First-principles data

We ran r2SCAN+rVV10//rev-vdW-DF2 on C$_{2}$H$_{4}$(ads) → 2 CH$_{2}$(ads) on Ru(0001) (remark: the same calculation in rev-vdW-DF2 missed its lab check) and found that its activation energy from the adsorbed reactant is 1.02 eV and its saddle-point energy with respect to the gaseous reactant is -0.70 eV.
We ran ωB97M-V/SMD//B3LYP-D4 with 12 explicit outer waters on Mn(NH$_{3}$)$_{4}$(H$_{2}$O)$_{2}$²⁺ (aq) (high-spin octahedral, S = 5/2) and found that its net IAO charge on the outer-sphere waters is 0.29 e.
When the gas-phase dissociative electron attachment e⁻ + SiH2(OMe) → SiH(OMe) + H⁻ is calculated with ωB97M-V//ωB97X-D3(BJ) (remark: not checked against measurements), the thermodynamic threshold energy at 0 K is 1.41 eV.
We ran PBE0-D3(BJ) on r2SCAN+rVV10 geometries on one H2O molecule in amorphous hydrogenated silicon carbide (a-SiC:H) containing 42 at.% hydrogen (Si$_{40}$C$_{44}$H$_{60}$ model) (remark: not checked against measurements; the glass is a bond-switching model) and found that its incorporation energy at the lowest-energy site (relative to the isolated gas species, negative if bound, median of 5 supercells) is -0.38 eV.
We ran CCSD(T)//PBE0-D3(BJ) on the gas-phase reaction SiH3(NMe2) + HF → SiH2F(NMe2) + H2 (remark: not checked against measurements; the barrier from the reactants' complex may be much higher) and found that its ΔH^‡ at 298 K for one step, referenced to isolated reactants is 112.0 kJ mol⁻¹.
When the gas-phase dissociative ionization e⁻ + AsH2(NHMe) → AsH(NHMe) + H⁺ + 2 e⁻ is calculated with ωB97M-V//ωB97X-D3(BJ) (remark: not checked against measurements), the thermodynamic threshold energy at 0 K is 16.33 eV.
We ran RPBE on rescaled PBEsol geometries on the ledge along [1$\bar{1}$0] on the (110)-oriented surface of MoSi$_{2}$ (C11b structure, unreconstructed, one layer high, from the vicinal (2 2 -1) surface with terraces 15.6 Å wide, third lowest-energy edge termination in PBEsol at midway chemical potentials, whose least coordinated atom is Mo with 5 neighbours, with 1 fewer Si atom per period than the crystal and its terraces would have) (remark: the same calculation in r2SCAN+rVV10 missed its lab check) and found that its step formation energy per period at chemical potentials midway between the elemental limits is 1177 meV, its step energy per unit length at chemical potentials midway between the pure-element limits is 257.8 meV/Å, its E$_{step}$ per period (Mo-rich, μ_Mo = μ of pure Mo) is 828 meV and its E$_{step}$ per period (Si-rich, μ_Si = μ of pure Si) is 1526 meV.
When an O atom (bonded to 2 In and 1 Ga; 1.73 Å from the defect) at interstitial H (charge +1; as a hydroxyl; nearest metals Ga at 2.3 Å, Ga at 2.4 Å, Ga at 2.5 Å, In at 3.1 Å and In at 3.2 Å) in amorphous ternary oxide containing indium and gallium in a mole ratio of 1 to 5 is calculated with DFT (r2SCAN) (remark: not checked against measurements; a learned potential made the glass; without the cell's charged background, about 0.2 eV higher per unit of positive charge; with the core hole its sign may differ), the ΔE$_{B}$(O 1s, initial state) with respect to the pristine-film O average is 0.27 eV and the initial-state O 1s core-level binding energy shift relative to the same atom in the defect-free structure is 0.44 eV.
We ran DFT (LDA) on a periodic (111) heterostructure of alternating B1-phase MgO and BeO layers (alternating slabs of 3 and 1 cation planes, no applied stress, C2/m, pseudocubic basis (a ≤ b ≤ c), constant-strain value for one domain at 0 K) (remark: not checked against measurements; the rock-salt cell is probably only metastable; r2SCAN+rVV10 misses the rise in permittivity seen in real (Be,Mg)O films) and found that its cross-plane relative permittivity ε$_{r}$ between applied fields of ±1 MV/cm is 10.5, its dielectric polarisation induced along the layer normal by a 1 MV cm⁻¹ field is 0.84 μC/cm2 and its W$_{st}$ (1 MV/cm, E ⊥ layers) is 0.42 J/cm³.
When an antiparallel bilayer of SnSe2 on HfSe2 in AbC BaC stacking (sites lettered from the bottom, anions in capitals, strained to a common lattice) is calculated with DFT (LDA) (remark: not checked against measurements), the vacuum-aligned VBM (upper-side vacuum) is -5.776 eV and the conduction-band minimum (CBM) measured from the upper-surface vacuum level is -5.452 eV.
When Sn(tBu)(NMe2)3 adsorbed on hydroxylated α-Al2O3(0001), with 15.3 bridging OH per nm² (adsorbed as the whole molecule, 0.73 per square nanometre) is calculated with r2SCAN+rVV10 (remark: not checked against measurements), the E$_{slab}$+ads − E$_{slab}$ − E$_{ads}$,free is -1.09 eV.
When randomly placed Ta vacancies in TaN (Fm-3m) (5.8 per 100 lattice sites, or 12% of the Ta sites, atoms at rest, averaged over directions) is calculated with PBEsol + Kubo-Greenwood (remark: not checked against measurements; the perfect host distorts too; part may come from the host's own distortion), the ρ$_{0}$ is 98.4 micro-ohm cm and the specific residual resistivity of the defects ρ$_{0}$/c is 17 μΩ cm per % of sites.
We ran r2SCAN + transition-state theory on interstitial H in non-crystalline Ga-Zn oxide of metal ratio Ga:Zn = 5:1 (average of all samples) (remark: a learned potential made the glass; the activation energy is too high, to judge by measurements) and found that its log10 of the defect diffusion coefficient in cm²/s for charge state +1 at 100 °C is -18.6, its log10 of the defect diffusion coefficient in cm²/s for charge state +1 at 200 °C is -15.0, its log10 of the defect diffusion coefficient in cm²/s for charge state +1 at 300 °C is -12.6 and its log10 of the defect diffusion coefficient in cm²/s for charge state +1 at 400 °C is -10.9.
We ran transition-state theory on optB88-vdW//r2SCAN+rVV10 on the reaction [CH2O3S]H* + RuO4 → [CH2O3S]ORuO2(OH)* at a full inhibitor layer of methanesulfonic acid (bound by MeSO3H + OH* → CH3SO3* + H2O; 3.4 per nm²) on amorphous SiO$_{2}$ with 4.1×10¹⁴ OH/cm² (in-plane cell area 1.45 nm², pressure of the gas 10 Pa) (remark: not checked against measurements; an unconfirmed saddle; one patch of a glass that a learned potential made; the slab has a lower form; with estimated vibrations) and found that its Arrhenius activation energy of the surface reaction starting from the adsorbed state at 250 °C is 1.34 eV, its log10 k$_{fwd}$ (k$_{fwd}$ in s⁻¹, adsorbed reactant) at 250 °C is -1.4, its log10 of the rate constant of the reverse reaction in s⁻¹ at 250 °C is -4.8 and its log10 γ (γ = reaction probability per collision) at 250 °C is -12.3.
We ran BEEF-vdW on rescaled rev-vdW-DF2 geometries on Br in place of one Ti atom 4.5 Å below the Si-terminated C49-TiSi2(021) surface (axes a < c < b, Br relaxes off the site) (remark: the same calculation in rev-vdW-DF2 missed its lab check on pure metals; the real surface would probably be partly covered by its own adatoms; metastable, as a structure with a displaced host atom lies over 1 eV lower) and found that its substitutional formation energy E$_{f}$ (μ_Br from gaseous HBr minus 1/2 H$_{2}$, μ_Ti from bulk solid Ti) is 6.97 eV.
We ran PBEsol + a Boltzmann size-effect model on D019 Ni$_{3}$Sn (no grain boundaries, completely diffuse surface scattering, orientation average) (remark: not checked against measurements; its bulk resistivity comes from a calculation that missed its lab check) and found that its 295 K resistivity of a 5 nm-thick film is 28.7 micro-ohm cm, its 295 K resistivity of a 10 nm-thick film is 21.2 micro-ohm cm, its 295 K resistivity of a 20 nm-thick film is 17.0 micro-ohm cm and its 295 K resistivity of a 50 nm-thick film is 14.5 micro-ohm cm.
We ran r2SCAN with semicore states on an O atom (bonded to 4 In at 2.13 to 2.40 Å) in a-InGaZnO (In:Ga:Zn = 2:1:1) (melt-quench model no. 7, without defects) (remark: such values missed their lab check; a learned potential made the glass) and found that its nuclear quadrupole coupling constant C_Q of ¹⁷O is 1.15 MHz.
We ran rev-vdW-DF2 on the surface reaction SiH$_{3}$OH_ads → SiH$_{2}$OH_ads + H_ads on single-crystal Mo(110) (remark: not checked against measurements) and found that its ΔE$_{rxn}$ (species adsorbed separately) is -0.36 eV.
We ran transition-state theory on HSE06-D3(BJ)//r2SCAN+rVV10 with a ωB97M-V cluster correction on the reaction H2O(g) → OH* + H* (dissociative adsorption) at two bonded surface atoms (bare Ge and bare Ge) on H/Ge(110) surface, H-covered everywhere but the reaction site (slab model with a 1.36 nm² lateral cell) (remark: r2SCAN+rVV10 missed its lab check on barriers) and found that its log10(rate/s⁻¹) per free site from the gas at 1 Torr, 300 °C is -2.6, its log10(rate/s⁻¹) per free site from the gas at 1 Torr, 400 °C is -1.9, its log10(rate/s⁻¹) per free site from the gas at 1 Torr, 500 °C is -1.4, its log₁₀ of the first-order rate constant for reaction from the adsorbed state, in s⁻¹, at 300 °C is 2.1, its log₁₀ of the first-order rate constant for reaction from the adsorbed state, in s⁻¹, at 400 °C is 3.6 and its log₁₀ of the first-order rate constant for reaction from the adsorbed state, in s⁻¹, at 500 °C is 4.8.
We ran r2SCAN+rVV10 on the reaction O-H* + Hf(NMe2)4 → O-Hf(NMe2)3* + HNMe2 (Hf(NMe2)4 = tetrakis(dimethylamido)hafnium) at a full inhibitor layer of pyrrole (bound by pyrrole + OH* → C4H4N* + H2O; 3.3 per nm²), less one molecule per cell, on amorphous HfO$_{2}$ with 6.7×10¹⁴ OH/cm² (1.19 nm² of surface per supercell) (remark: one patch of a glass that a learned potential made) and found that its d(H–N) of the reacting pair at the TS is 1.46 angstrom, its d(Hf–O) of the reacting pair at the TS is 2.79 angstrom, its d(O–H) of the reacting pair at the TS is 1.09 angstrom and its d(Hf–N) of the reacting pair at the TS is 2.10 angstrom.
When C on Sn's site in free-standing monolayer 1T-SnS2 is calculated with r2SCAN+rVV10+SOC (remark: one charge is never the lowest in HSE06 (negative U); such values missed their lab check), the charge-state transition level (2+/+) referenced to the VBM is 0.61 eV, the charge-state transition level (2+/+) under the CBM is 1.35 eV, the (+2/+1) transition level referenced to vacuum is -6.50 eV, the charge-state transition level (+/0) referenced to the VBM is 0.13 eV, the charge-state transition level (+/0) under the CBM is 1.82 eV and the (+1/0) transition level referenced to vacuum is -6.98 eV.
When the gas-phase ion-pair formation e⁻ + MoHCl3 → MoCl3⁺ + H⁻ + e⁻ is calculated with r2SCAN-D4//ωB97X-D3(BJ) (remark: not checked against measurements), the thermodynamic threshold energy at 0 K is 10.60 eV.
When the exchange reaction HF + [WOF$_{4}$(OH)]⁻ ⇌ H$_{2}$O + [WOF$_{5}$]⁻ in aq. solution is calculated with PBE0-D3(BJ)/SMD//B3LYP-D4 with no outer waters (remark: not checked against measurements, and ωB97M-V/SMD's mean absolute error on binding constants is 8.1 log units), the decadic logarithm of K$_{eq}$ at 25 °C is 3.0.
We ran DFT (r2SCAN) on an In atom (bonded to 6 O; 3.71 Å from the defect) at interstitial H (charge -1; as H on metal; nearest metals In at 1.9 Å, In at 2.0 Å, Ga at 2.7 Å, Ga at 2.8 Å and Zn at 3.0 Å) in amorphous InGaZnO$_{4}$ quenched at 3 K/ps (remark: such values missed their lab check, which had only other elements; a learned potential made the glass; usually not the lowest form at this charge) and found that its indium-115 quadrupolar coupling C_Q is -214 MHz and its asymmetry parameter η of the electric field gradient tensor is 0.44.